{"compound": "K3NaH4", "space_group": "Pm-3m", "method": "CHGNet 0.3.0 (machine-learned potential)", "remark": "doubtful: the cell and its end members may not have kept one structure", "energy of mixing from KH and NaH in the Fm-3m structure [meV/atom]": 22.39}